Computed values

With ωB97X-D3(BJ), we obtain for the transition state for the gas-phase protolysis reaction Zr(NH2)Cl3 + NH3 → Zr(NH2)2Cl2 + HCl (on the singlet surface) a length of the Zr-Cl bond being cleaved of 3.04 angstrom, a Mayer bond index of the breaking Zr···Cl bond of 0.25, a length of the H-N bond being cleaved of 1.94 angstrom, a Mayer bond index of the breaking H···N bond of 0.07, a forming Zr–N bond length of 2.07 angstrom and a Mayer's bond order for the nascent zirconium-nitrogen bond of 0.94.